Q: What does r²SCAN give for Al2Cs2N2S (C2/m, #12)?
A: The electron effective mass m* is 0.55 m_e.

Task: estimate the r²SCAN+rVV10+SOC result for Sc2S2Se (R-3m, #166).
Answer: electron effective mass m* 0.83 m_e

Q: What does PET-OMat-S (machine-learned potential) give for Heusler AlCu2Ti (+1.6% (001) biaxial strain, out-of-plane dimension fixed)?
A: The minimum optical phonon frequency ω_min at the Γ point (imaginary modes negative) is 130.9 1/cm.

Q: What does HSE06 give for PbRb4P2 (R-3m, #166)?
A: The formation energy is -0.05 eV atom⁻¹.

Q: What does PET-OMat-S (machine-learned potential) give for Cs3RbTe2 (P-4m2) (-1.5% biaxial strain in the (001) plane)?
A: The average volume per atom is 58.0 A^3/atom.

Q: What does PET-MAD-S 1.6 (machine-learned potential) give for Ge3SnS2Se2 (Cmmm, #65)?
A: The K0 is 56 GPa.

Q: What does MGGAC give for gadolinium vanadate (GdVO4) (P4/nbm, #125) (-3% [110] uniaxial strain, lateral dimensions fixed)?
A: The net spin moment is 1.17 μB/atom.

Q: What does PBEsol give for Al2Ta3Ti3C4 (P-3m1, #164)?
A: The intrinsic resistivity at 300 K is 46.0 μΩ-cm.